Computed values

[HSE03] platinum(II,IV) oxide (space group Pm3̄n), (111) face, 8.1 Å film: work function = 5.82 eV
[MACE-MPA-0 (machine-learned potential)] Fe3As (space group P63/mmc): lowest Γ-point phonon frequency excluding acoustic modes (imaginary reported as negative) = 30.96 cm-1